DFT results

Sn2Ge2S3Se5, In substituting for Ge (next to 2 S and 4 Se) in a sheet, 1 in 4; TASK (remark: doubtful); electron work function 6.5 eV